Simulation summary

[ωB97X-D3(BJ)] gaseous Mo(SiH2Cl)(C6H6)Cl(CO)2: dipole moment = 6.72 D